Simulation summary

## VFeO4 [Cc]
r2SCAN+U results
lead of parallel spins over the best other order: -110 meV per magnetic atom